Calculated properties

transition-state theory on optB88-vdW//r2SCAN+rVV10 gives the reaction [C6H5O]* + MoCl5 → Cl* + [C6H5O]MoCl4* at a full inhibitor layer of phenol (bound by phenol → C6H5O* + ½ H2; 2.6 per nm²) on clean Mo(110) (1.54 nm² cell, gas at 10 Pa) (remark: not checked against measurements; each molecule is taken to wait as the bound ion; the adsorbed precursor is ionized, so this holds only at about one per cell; with estimated vibrations) a log10[k(400 °C)/s⁻¹] for the adsorbed precursor state reacting of 4.8.

ωB97M-V//ωB97X-D3(BJ) predicts that the gas-phase dissociation BMe(OMe)⁺ → B(OMe)⁺ + CH3 (remark: not checked against measurements) has a ΔE of dissociation at 0 K of 5.77 eV.

r2SCAN on r2SCAN+rVV10 geometries predicts that a slab model of the orthorhombic Pbcn HfO₂ (111) surface (free-standing, 5 cation layers) (indexed on a 4.9 × 5.7 × 5.2 Å cell, with 4 H2O taken up on each face per 48 Å² cell) (remark: the same calculation in r2SCAN+rVV10 missed its lab check) has a surface energy (mean of both faces, relative to the crystal and free H2O at 0 K) of -0.34 J m⁻² and an integral adsorption energy per H₂O, starting from the uncovered film (negative for exothermic uptake) of -1.369 eV.

harmonic transition-state theory on r2SCAN+rVV10//rev-vdW-DF2 predicts that the conversion of adsorbed Mo(NH)F₄ to adsorbed Mo(HF)NF₃ on Mo/N-terminated β-Mo₂N(001) (remark: the same calculation in rev-vdW-DF2 missed its lab check on barriers) has a log10(k1/s⁻¹), forward step, T = 200 °C of 1.2, a log10(k1/s⁻¹), forward step, T = 300 °C of 3.3, a log10(k1/s⁻¹), forward step, T = 400 °C of 4.8 and a log10 of the reverse rate constant in s⁻¹ at 300 °C of 12.4.

ωB97M-V//ωB97X-D3(BJ) predicts that the gas-phase dissociation Rh(allyl)2⁺ → Rh(allyl) + allyl⁺ (remark: not checked against measurements) has a ΔE of dissociation at 0 K of 4.23 eV.

ωB97X-D3(BJ) gives gaseous CH2Br⁺ (singlet, cation of: bromomethyl radical) a Hirshfeld charge on C of 0.21 e, a Hirshfeld charge on each H atom of 0.15 e and a Hirshfeld charge on Br of 0.49 e.

DD-RSH-CAM gives the Nb_Zr defect in O₆Pb₂TiZr (space group R3m) (remark: the carriers may be the host's own; a charge may not be stable; this method missed its lab check) a minimum stable charge state of -1 e.

r2SCAN+rVV10 gives the band of the Ru-S stretch of S bonded to C and three Ru (the lower in wavenumber of 2 such; one mode per cell) at the reacting site after the step EtSH → SEt* + H* (EtSH dissociates at a bond to H) on clean Ru(0001) (1.0 nm² cell) (remark: such values missed their lab check in r2SCAN+rVV10; the product may have lower forms) a vibrational frequency in the harmonic approximation of 315 cm⁻¹ and a harmonic wavenumber after deuteration (H → D) of 307 cm⁻¹.

optB88-vdW//rev-vdW-DF2 gives the reaction Al(CH3CH(CH3)O)(N(CH3)2)2* → Al(CH3CH(CH3)O)(N(CH3)2)* + N(CH3)2* on Al-terminated Al3Ti(110) (remark: the same calculation in rev-vdW-DF2 missed its lab check) a reaction barrier measured from the adsorbed reactant of 0.66 eV and an apparent activation energy relative to the gas-phase reactant of -2.41 eV.

rev-vdW-DF2 gives Br₄Mo (space group C2/m) (remark: not checked against measurements; open d shells are described poorly without a U) a Gf at 200 °C vs. solid Mo and Br₂ gas at 1 bar (harmonic) of -0.448 eV atom⁻¹, a Gf at 300 °C vs. solid Mo and Br₂ gas at 1 bar (harmonic) of -0.384 eV atom⁻¹ and a Gf at 400 °C vs. solid Mo and Br₂ gas at 1 bar (harmonic) of -0.321 eV atom⁻¹.

r2SCAN with semicore states gives an In atom (bonded to 6 O at 2.13 to 2.34 Å) in amorphous In-Ga-Zn oxide (In:Ga:Zn = 5:1:3) (defect-free, quenched sample 1) (remark: such values missed their lab check, which had only other elements; a learned potential made the glass) a C_Q (e²qQ/h) of ¹¹⁵In of -188 MHz.

r2SCAN on r2SCAN+rVV10 geometries predicts that a surface N atom (bonded to H and 2 Si; 0.3 Å below the adsorbate-free surface's top heavy atom) beside reacted MeOH (split into CH3O (on Si) and H (on N)) on bare (0001)-oriented β-Si₃N₄ surface (coverage 0.67 per nm²) (remark: the surface is metastable, as it has a lower form; other products may be lower) has a ground-state Bader charge of N of -1.97 e and a N Bader charge (core-hole state, incl. hole charge) of -1.56 e.

r2SCAN+rVV10 gives perovskite SrTiO₃ with 1 N and 1 F both substituting for O per 4 formula units (lowest arrangement found, stress-free, space group Pm) (remark: not checked against measurements; functionals give different space groups) a N contribution to the valence band maximum of 0.44, an O contribution to the valence band maximum of 0.44, a Ti contribution to the valence band maximum of 0.07, a Sr contribution to the valence band maximum of 0.05, a Ti weight at the conduction band minimum (CBM) of 0.91 and an O weight at the conduction band minimum (CBM) of 0.06.

r2SCAN+rVV10 with HSE06 band edges predicts that Rh on W's site in 2H-WS2 (space group P63/mmc) (with the pure elements as reservoirs) (remark: not checked against measurements) has a defect formation enthalpy with the Fermi energy at midgap of 3.80 eV and a q minimizing the formation energy E_f(q) at EF = Eg/2 above the VBM of 0.00 e.

r2SCAN+rVV10 predicts that polar orthorhombic (Pca21) Hf0.5Zr0.5O2 with Gd on 6.25% of the cation sites and compensating vacancies on 1.56% of the O sites ((001) film at -1% biaxial strain, one quasi-random Hf15Zr15Gd2O63 cell, uniform polarization reversal with the polar and spacer layers swapping roles) (remark: this method missed its lab check; real films switch at far lower fields) has a forward intrinsic coercive field (maximum-slope estimate from the switching path) of 11.1 MV/cm and a backward intrinsic coercive field (maximum-slope estimate from the switching path) of 7.5 MV/cm.

DFT-r2SCAN predicts that wurtzite AlN with Y on 8.33% of the cation sites ((0001) film at -2% biaxial strain, one quasi-random Al44Y4N48 cell, single domain) (remark: not checked against measurements) has an elastic stiffness coefficient c11 (Voigt notation) of 385 GPa, an elastic stiffness coefficient c12 (Voigt notation) of 163 GPa, an elastic stiffness coefficient c13 (Voigt notation) of 120 GPa, an elastic stiffness coefficient c33 (Voigt notation) of 373 GPa and an elastic stiffness coefficient c44 (Voigt notation) of 99 GPa.

ωB97M-V//ωB97X-D3(BJ) predicts that gaseous ZrF3(AsH3) (name: (arsine)trifluorozirconium) (remark: not checked against measurements) has an adiabatic IP of 6.23 eV.

DFT-r2SCAN gives Co on Si's site in Ti3SiC2 (space group P63/mmc) (remark: not checked against measurements) a defect formation energy of dissolved Co, chemical potentials fixed by bulk Co and bulk Si of 1.21 eV.

PBEsol on r2SCAN+rVV10 geometries gives a t-ZrO₂ (001) slab in vacuum (P42/nmc, 6 cation layers) (indexed on a 3.6 × 3.6 × 5.2 Å cell, with 2 HF taken up on each face per 26 Å² cell) (remark: not checked against measurements; it may have no barrier to the lower form; sensitive to the arrangement of H; only metastable) an absolute difference in E_vac between the top and bottom surfaces of 0.01 eV.

transition-state theory on r2SCAN+rVV10 (no better than guessing on published processes) gives the initial uptake of MoCl5 after the inhibitor aniline (100 Pa; a layer with a one-molecule gap in each cell wherever it stays) on bare Mo(110) versus α-cristobalite SiO2(101) with 4.9 single silanols per nm² (precursor at 10 Pa) (remark: this method missed its lab check on sticking probabilities; first steps on ideal surfaces, not a film's selectivity; this approach missed its lab check on selectivity; uptake on Mo(110) may be too high; uptake on hydroxylated cristobalite may be too high) a log10 of the uptake rate on Mo(110) over that on hydroxylated cristobalite (250 °C) of 0.0, a log10 of the uptake rate on Mo(110) over that on hydroxylated cristobalite (400 °C) of 0.0 and a log10 of the uptake rate on Mo(110) over that on hydroxylated cristobalite (550 °C) of 0.2.

DFT-HSE06 predicts that the As_Si-Cᵢ associate in 4H-CSi (space group P6₃mc) (4H polytype, charge 0, spin 1/2, on the hexagonal site of Si, about Cs symmetry, nucleus: C with 4 Si at 1.85 to 1.89 Å, 3.72 Å from the atom with the most spin, mean of 2 alike) has an isotropic HFCC for ¹³C of 25.0 MHz, a dipolar part of the ¹³C hyperfine interaction, (A∥ − A_iso)/2 of 2.28 MHz, a ∫(ρ↑ − ρ↓) dV over the atom's Voronoi cell of 0.024 electrons, a spin-up minus spin-down s occupation in the atom's PAW sphere of 0.004 electrons and an atomic p spin population ρp (PAW sphere) of 0.011 electrons.

r2SCAN + T-matrix and Boltzmann transport gives the Fe_B defect in cubic AsB (space group F4̄3m) (neutral, 1 unpaired electron, 1e20 defects/cm³) (remark: this method missed its lab check; leaves out scattering by the defect's spin or reorientation; rough, as its spin state depends on the k-points) a κ_lat(200 K) of 86.4 W/mK, a κ_lat(400 K) of 75.9 W/mK and a κ_lat(600 K) of 66.9 W/mK.

r2SCAN+rVV10 gives the reaction Si-N + H2O → Si-OH + H-N of one molecule with one Si-N bond in SiBCN glass (H atomic fraction 8%, model stoichiometry Si₂₈B₂₄N₅₄C₈H₁₀) (at one 1.86 Å bond picked for a low transition state, with the attacked Si bonded to 3 N and 1 C, and the leaving N to 3 Si at angles of 107° and 119° to the bond) (remark: barely checked against measurements; the glass is a bond-switching model; this glass's gap and easiest reactions may be those of defects; probably about 0.2 eV too low, to judge by coupled cluster on molecules) a barrier height ΔE‡ relative to the infinitely separated molecule and glass of -0.65 eV and an activation energy Ea from the lowest-energy pre-reaction state at the bond of 0.23 eV.

one-shot HSE06 on r2SCAN+rVV10 orbitals and geometries gives a substrate-free Hf₀.₅Zr₀.₅O₂ film with a thickness of 5 cation layers, cut parallel to the (111) plane of the polar Pca21 crystal (polar axis c, Hf and Zr in alternate planes, with 2 × (O replaced by 2 F) on each face per 45 Å² cell) (remark: not checked against measurements; the k-mesh can miss a band edge) an E_vac − E_CBM(bulk) at the positive polar face of 1.55 eV and an electron affinity of the P− face measured from the bulk EC of 4.71 eV.